cubic NiCu2Al [F-43m]; DFT (r2SCAN); formation energy from the elements: -0.3 eV per atom
monoclinic Ta2Nb2AsP3 [Cm]; PET-OMat-S (machine-learned potential); formation energy from the elements: -0.9 eV per atom